Simulation summary

When Sc-substituted polar orthorhombic ZrO$_{2}$ with Sc on 6.25% of cation sites and 1.56% of the O sites vacant to compensate it ((001) layer under equibiaxial strain of -2%, one Zr$_{30}$Sc$_{2}$O$_{63}$ special quasi-random cell, domain-wall-free switching with interchange of spacer and polar sublayers) is calculated with HSE06 on r2SCAN+rVV10 geometries, the computed band gap (at the transition state) is 5.28 eV.
We ran PBEsol on r2SCAN+rVV10 geometries on a slab model of the orthorhombic Pca21 Hf$_{0.5}$Zr$_{0.5}$O$_{2}$ (011) surface (free-standing, 12 cation layers) (bulk P ∥ c, alternating Hf/Zr planes, unpassivated, faces labeled by P as cut) (remark: not checked against measurements; the film left that phase as it relaxed, and what it became depends on the search) and found that its surface excess energy per unit area relative to the parent crystal, averaged over both sides is 1.374 J m-2, its ΔE vs. bulk monoclinic (P21/c) is 323.1 meV per cation and its vacuum level offset ΔE$_{vac}$ (positive polar face minus negative polar face) is 0.00 eV.
When cluster of 6 Nb atoms on Cu(111) (most stable flat-lying geometry) is calculated with r2SCAN+rVV10, the shortest intracluster Nb–Nb distance is 2.35 angstrom, the minimum distance to surface Cu atoms is 2.57 angstrom, the cluster charge by Bader (QTAIM) partitioning is 1.94 e, the net spin magnetisation of the cluster by Hirshfeld partitioning is 0.0 μB and the binding energy of the cluster to the surface, relative to the free cluster in the same frozen geometry (positive if bound) is 13.57 eV.
We ran r2SCAN with half a core hole on an O atom (neighbours Ga at 1.83 Å (which has 5 O), Zn at 1.90 Å (4 O), In at 2.12 Å (6 O)) in amorphous InGaZnO_x (In/Ga/Zn molar ratio 3/1/2) (sample 4, generated by quenching, no defect introduced, smeared by 1 eV, energy axis anchored to the peak position measured for ZnO) (remark: such values missed their lab check; a learned potential made the glass) and found that its O K-edge absorption onset at a cross section of 0.25 Mb is 532.10 eV, its O K-edge XAS centroid (528–548 eV) is 539.11 eV, its O K-edge XAS peak position (1st of 3 peaks) is 534.3 eV, its O K-edge absorption peak energy (2nd of 3 peaks) is 539.4 eV and its O K-edge absorption peak energy (3rd of 3 peaks) is 543.5 eV.
We ran RPBE//rev-vdW-DF2 on the reaction CCHCHCHCC* + O* → CCHCCHCC* + OH* on the Ru(10$\bar{1}$5) surface (remark: not checked against measurements) and found that its reaction energy with each species adsorbed separately is 1.01 eV.
When the loss of OH from AlF(OH)$_{2}$ to give AlF(OH) in the gas phase is calculated with CCSD(T)//ωB97X-D3(BJ) (remark: not checked against measurements), the dissociation energy at 0 K is 5.53 eV.
When a nitrogen-on-silicon antisite defect (N$_{Si}$) in β-Si$_{3}$N$_{4}$ (M$_{tot}$ = 0 μ_B at q = -3, M$_{tot}$ = 1 μ_B at q = -4, metastable state at q = -3) is calculated with DFT (r2SCAN) (remark: a lower electronic state was found; one charge is never the lowest (negative U); the same atoms are lower as another defect; an unsure charge correction; such values missed their lab check), the energy released on relaxing charge state -3 from the equilibrium geometry of charge state -4 to its own is 1.01 eV.
We ran r2SCAN+rVV10//rev-vdW-DF2 on transfer of CH$_{2}$ from adsorbed Hf(CH$_{2}$) to the Hf/N-terminated HfN(100) surface, leaving Hf* (remark: the same calculation in rev-vdW-DF2 missed its lab check; the program warned about an electronic state) and found that its activation energy from the adsorbed reactant is 1.94 eV.